DFT results

[r²SCAN] orthorhombic HfO₂ (Pca2₁), Si-H pair (Si_Hf–Hᵢ), charge +1, C1 symmetry, local vibrational mode: the 2nd highest of 2, a bend or wag of H across its bond to O: ω_harm = 1211 cm-1, harmonic wavenumber with deuterium substituted for the hydrogen atom of the defect = 892 cm-1, harmonic vibrational frequency with ¹⁸O substituted for ¹⁶O at an O site 0.98 Å from the defect H atom = 1207 cm-1
[GGA-PBEsol] fluorinated wurtzite ZnO(10-10), with 11.9 F per nm², band of the antisymmetric Zn-F stretch of F bonded to two Zn (mixed with the antisymmetric Zn-O stretch of O bonded to four Zn; the lower in wavenumber of 2 such; 4 modes per cell), 1.3 nm² cell (remark: such values missed their lab check in r2SCAN+rVV10; less sure, as it couples to atoms that were held): intensity-weighted mean harmonic frequency = 331 cm-1
[PBEsol at r2SCAN's lattice] diamond cubic Si (Fd-3m), Pt on Si's site next to interstitial H, charge -1, C1 but nearly Cs symmetry, local vibrational mode: the highest of 3, mainly a stretch of Pt-H (remark: the ground state's spin is unsure): ω_harm (64-site cell, 1 k-point) = 1870 cm-1
[r2SCAN+rVV10] α-cristobalite SiO2(101) with 4.9 single silanols per nm², band of the rock of SiH2 bonded to I and O (mixed with the twist of SiH2 bonded to I and O; skeletal bend at SiH2 bonded to I and O; one mode per cell) at the reacting site after the step O-H* + SiH2I2 → O-SiH2I* + HI, 1.6 nm² cell (remark: such values missed their lab check in r2SCAN+rVV10; the product may have lower forms): harmonic vibrational wavenumber ν̃ = 592 cm-1, harmonic vibrational frequency upon H-to-D isotopic substitution = 440 cm-1
[RPBE at r2SCAN's lattice] beta-Si₃N₄, C-P pair (C_Si–P_Si), charge -1, C1 symmetry, local vibrational mode: the 3rd highest of 5, in a phonon gap (remark: its lab check passed, but had no case like this): ω_harm = 818 cm-1